Simulation summary

| crystal | symmetry | system | functional | remark | substitution energy [eV] |
|---|---|---|---|---|---|
| NbCrN | P4/nmm, tetragonal | W substituting for Nb (W_Nb), 1 in 8 | DFT (r2SCAN) | - | 1.98 |
| alpha-stannous oxide | - | Cd substituting for Sn (Cd_Sn), 1 in 16 | hybrid DFT (HSE06) | doubtful: it includes the strain energy of another functional's geometry | 0.65 |
| arsenic tritelluride | P-1, triclinic | Bi substituting for Te (Bi_Te) (6-fold site), 1 in 21 | MACE-MPA-0+D3(BJ) (machine-learned potential) | - | 0.47 |
| V2MoCr | Fm-3m, cubic | Hf substituting for Mo (Hf_Mo), 1 in 8 | DFT (r2SCAN) | - | 1.32 |
| NbWMo2Te8 | Pm | Sb substituting for Te (site 7 of 8), 1 in 32 | rev-vdW-DF2 | doubtful: it includes the strain energy of another functional's geometry | 0.71 |
| shandite (Ni3Pb2S2) | - | Zn substituting for Ni (Zn_Ni), 1 in 12 | MACE-MPA-0 (machine-learned potential) | - | 1.05 |
| CoAuSn6 | R-3, rhombohedral | Ag substituting for Au (Ag_Au), 1 in 4 | DFT (r2SCAN) | - | 0.62 |
| Mg3RhPd2Ga3 | P-62m, hexagonal | Cd substituting for Mg (Cd_Mg), 1 in 9 | DFT (LDA) | doubtful: it includes the strain energy of another functional's geometry | 0.70 |
| InGa2Al3As6 | R3, rhombohedral | Se substituting for As (Se_As) (site 2 of 4), 1 in 24 | DFT (r2SCAN) | doubtful | 0.50 |
| Ti8C4O3 | C2/m, monoclinic | S substituting for C (S_C) (site 3 of 3), 1 in 8 | hybrid DFT (HSE06) | - | 0.64 |
| Sn3Ge3Si2 | Pm, monoclinic | In substituting for Sn (In_Sn) (next to 3 Ge and 1 Sn), 1 in 12 | DFT (LDA) | doubtful: it includes the strain energy of another functional's geometry | 0.28 |
| Pb5Sn3Te8 | Cmmm, orthorhombic | Ge substituting for Pb (Ge_Pb) (site 3 of 3), 1 in 10 | N12 | doubtful: the cells may differ in a second way, such as a distortion that only some of them made, so their differences needn't come from the stated change | 0.63 |
| NbWSi2C4 | P3m1, trigonal | N substituting for C (N_C) (next to 1 Si and 3 W), 1 in 16 | PET-OMat-S (machine-learned potential) | - | -1.49 |
| Ta3NbMoS10 | Cm, monoclinic | Se substituting for S (Se_S) (site 7 of 10), 1 in 30 | rVV10 | - | 0.65 |
| Ga3N2P | Imm2, orthorhombic | Si substituting for P (Si_P), 1 in 5 | hybrid DFT (HSE06) | doubtful: it includes the strain energy of another functional's geometry | 2.49 |
| CaPd4P2 | P4_2/mnm, tetragonal | La substituting for Ca (La_Ca), 1 in 4 | DFT (r2SCAN) | - | -0.75 |
| La4GeBiTe2 | P2/m, monoclinic | Mo substituting for Bi (Mo_Bi), 1 in 4 | DFT (r2SCAN) | - | 4.69 |
| Ti2GaC MAX phase | - | Se substituting for C (Se_C), 1 in 8 | DFT (PBEsol) | - | 1.97 |
| K2H6PbO6 | R-3, rhombohedral | Se substituting for O (Se_O), 1 in 24 | DFT (r2SCAN) | - | 2.70 |
| Ag2ZnI4 | Pmn21 | Li substituting for Zn, 1 in 4 | DFT (PBEsol) | - | -0.34 |
| aluminum nitride | - | Cl substituting for N (Cl_N), 1 in 36 | DFT (PBEsol) | - | 7.44 |
| Li2MnBr4 | Cmmm, orthorhombic | Cd substituting for Li (Cd_Li), 1 in 8 | DFT (r2SCAN) | doubtful | 3.32 |
| SrMgAl4 | P-3m1 | Ag substituting for Mg, 1 in 9 | r²SCAN+rVV10 | - | 0.59 |
| K2Mo3As3 | P-6m2 | Ge substituting for As (site 1 of 2), 1 in 12 | DFT (r2SCAN) | - | 1.23 |
| MnCoPd3Ni3 | P4mm, tetragonal | Mg substituting for Mn (Mg_Mn), 1 in 4 | DFT (PBEsol) | - | -0.56 |
| ThZn4 | I4/mmm | Al substituting for Zn (4-fold site), 1 in 20 | r²SCAN+SOC | - | -0.41 |
| Y3Zn | P4/mmm, tetragonal | Ga substituting for Zn (Ga_Zn), 1 in 8 | hybrid DFT (HSE06) | - | -0.64 |
| K5LiSb2 | R-3m, rhombohedral | Zn substituting for Li (Zn_Li), 1 in 4 | DFT (LDA) | doubtful: it includes the strain energy of another functional's geometry | 1.23 |
| MgZnGa | P-6m2 | In substituting for Zn, 1 in 12 | hybrid DFT (HSE06) | doubtful: the cell's symmetry or starting geometry may have kept it from a lower structure | 0.31 |
| skutterudite BaRu4Sb12 | - | Fe substituting for Ru (Fe_Ru), 1 in 8 | PET-OMat-S (machine-learned potential) | - | 0.58 |
| MgY3O | R-3m, rhombohedral | Ca substituting for Mg (Ca_Mg), 1 in 7 | hybrid DFT (HSE06) | - | 1.99 |
| rock-salt TiC | Fm-3m | Ru substituting for Ti, 1 in 16 | DFT (r2SCAN) | - | 3.62 |